Simulation summary

HgZn2Te3 (space group Pm), Al dopant on a Zn site (site 4 of 4), sublattice concentration 1/8 by MS-B86bl (remark: doubtful: it includes the strain energy of another functional's geometry) => substitutional energy 0.74 eV
LaNiN (space group P42/mmc), Cl substituting for N, 1 in 8 by DFT-HSE06 => substitutional energy 1.11 eV